{"formula": "bare, unpassivated (001) surface of the C54 polymorph of TiSi2", "case": "surface Ti atom (bonded to 7 Si, and to O of the adsorbate; level with the adsorbate-free surface's top heavy atom) beside intact adsorbed acetone, surface coverage 0.64 nm⁻²", "xc": "r²SCAN+rVV10", "remark": "the thin slab distorts; the surface is metastable, as it has a lower form", "minimum Ti–Si bond length [Å]": 2.56, "Ti-Si bond length (max) [Å]": 2.95, "d(Ti–O_ads) [Å]": 2.22}